DFT results

hexagonal Sr₃CrN₃ in No. 176, neutral N vacancy (VN); DFT (r2SCAN); M_tot(with vacancy) − M_tot(pristine) 1 μ_B
orthorhombic CsCuO₂ in No. 63, neutral O vacancy (VO); DFT (r2SCAN); M_tot(with vacancy) − M_tot(pristine) 0.00 μ_B
orthorhombic Hf₂ZnN in No. 63, neutral Zn vacancy (VZn); DFT (r2SCAN); M_tot(with vacancy) − M_tot(pristine) 0.00 μ_B
orthorhombic AgCdGaTe₃ in No. 20, neutral Ag vacancy (VAg); DFT (r2SCAN); M_tot(with vacancy) − M_tot(pristine) 0.00 μ_B
orthorhombic SrGa₂B₂O₇ in No. 63, neutral O vacancy (VO); hybrid DFT (HSE06); M_tot(with vacancy) − M_tot(pristine) 0.00 μ_B
Hf3GeN in Cmcm, neutral N vacancy; DFT (r2SCAN); M_tot(with vacancy) − M_tot(pristine) 0.00 μ_B
orthorhombic Rb₂Pt₃S₄ in No. 69, neutral S vacancy (VS); hybrid DFT (HSE06); M_tot(with vacancy) − M_tot(pristine) 0.00 μ_B
orthorhombic Hf₅Rh₂In₄ in No. 55, neutral Hf vacancy (VHf); DFT (r2SCAN); M_tot(with vacancy) − M_tot(pristine) 0.00 μ_B
rhombohedral UHf₄N₅ in No. 166, neutral N vacancy (VN); DFT (r2SCAN); M_tot(with vacancy) − M_tot(pristine) 0.00 μ_B
rhombohedral BiAsTe₃ in No. 160, neutral Te vacancy (VTe); r²SCAN+rVV10; M_tot(with vacancy) − M_tot(pristine) 0.00 μ_B
monoclinic Sr₂SiS₄ in No. 11, neutral Si vacancy (VSi); r²SCAN+rVV10; M_tot(with vacancy) − M_tot(pristine) 0.00 μ_B
CuPdS2 in C2/m, neutral Cu vacancy; DFT (r2SCAN); M_tot(with vacancy) − M_tot(pristine) 0.00 μ_B
hexagonal BaAgP in No. 194, neutral Ag vacancy (VAg); DFT (r2SCAN); M_tot(with vacancy) − M_tot(pristine) 0.00 μ_B
monoclinic SbAsSe₃ in No. 14, neutral Se vacancy (VSe); r²SCAN+rVV10; M_tot(with vacancy) − M_tot(pristine) 0.00 μ_B
CoAs2O6 in P-31m, neutral O vacancy; r²SCAN+U; M_tot(with vacancy) − M_tot(pristine) 0.00 μ_B
CaPdCd in Pnma, neutral Ca vacancy; DFT (r2SCAN); M_tot(with vacancy) − M_tot(pristine) 0.00 μ_B
orthorhombic copper zinc silicon sulfide in No. 31, neutral S vacancy (VS); DFT (r2SCAN); M_tot(with vacancy) − M_tot(pristine) 0.00 μ_B
rhombohedral Bi₂Ge₃Te₆ in No. 160, neutral Ge vacancy (VGe); r²SCAN+rVV10; M_tot(with vacancy) − M_tot(pristine) 0.00 μ_B
tetragonal Mg₂Rh in No. 139, neutral Mg vacancy (VMg); DFT (r2SCAN); M_tot(with vacancy) − M_tot(pristine) 0.00 μ_B
Sr5Zn6As8 in C2/m, neutral Zn vacancy; DFT (r2SCAN); M_tot(with vacancy) − M_tot(pristine) 0.00 μ_B
tetragonal CuAu₈ in No. 139, neutral Cu vacancy (VCu); DFT (r2SCAN); M_tot(with vacancy) − M_tot(pristine) 0.00 μ_B
Y3InO6 in R-3, neutral In vacancy; DFT (r2SCAN); M_tot(with vacancy) − M_tot(pristine) 1 μ_B
tetragonal Ag₂CdSnTe₄ in No. 82, neutral Cd vacancy (VCd); r²SCAN+rVV10; M_tot(with vacancy) − M_tot(pristine) 0.00 μ_B
tetragonal MgGa₂SiN₄ in No. 121, neutral N vacancy (VN); DFT (r2SCAN); M_tot(with vacancy) − M_tot(pristine) 1 μ_B